crystal, symmetry, system, functional, result, measured
magnesium nickel phosphide (MgNi2P2), "I4/mmm, No. 139", -, optPBE-vdW, lowest optical phonon at the zone centre (negative if imaginary) 113.4 cm⁻¹, -
LiTl4F5, I4/m, -, SevenNet-0+D3(BJ) (machine-learned potential), lowest optical phonon at the zone centre (negative if imaginary) 36.63 cm⁻¹, -
hafnium tungsten aluminum nitride (HfW2AlN4), "P3m1, No. 156", -, PET-OMat-S (machine-learned potential), lowest optical phonon at the zone centre (negative if imaginary) -42.15 cm⁻¹, -
SbTaO4, "I41/a, No. 88", -, PBEsol, lowest optical phonon at the zone centre (negative if imaginary) -68.00 cm⁻¹; mean electronic relative permittivity 7.166; long-wavelength refractive index (mean over directions) 2.677; birefringence (extraordinary less ordinary index) -0.201, "SbTaO4 (stibiotantalite, Pna21): refractive index 2.45 (at 589 nm, greatest principal value), size of the birefringence 0.08 (single crystal, at 589 nm)"
BaGa2Se2Te2, "Cccm, No. 66", -, HISS, lowest optical phonon at the zone centre (negative if imaginary) 31.59 cm⁻¹, -
In2GaAlP3Sb, "Cm, No. 8", (001) in-plane biaxial strain of +2%, PBEsol, lowest optical phonon at the zone centre (negative if imaginary) 57.78 cm⁻¹, -
NaGeSb, P3m1, -, MACE-MPA-0 (machine-learned potential), lowest optical phonon at the zone centre (negative if imaginary) 93.67 cm⁻¹, -
ordered Ge0.5Si0.5C, "P-4m2, No. 115", at 8 gigapascals, PBEsol, lowest optical phonon at the zone centre (negative if imaginary) 283.6 cm⁻¹; mean electronic relative permittivity 7.430; mean lattice thermal conductivity at 300 K 257.0 W/(m K); lattice thermal conductivity across the c axis at 300 K 280.3 W/(m K); lattice thermal conductivity along the c axis at 300 K 210.4 W/(m K); mean lattice thermal conductivity at 300 K with a single isotope of each element 422.0 W/(m K), -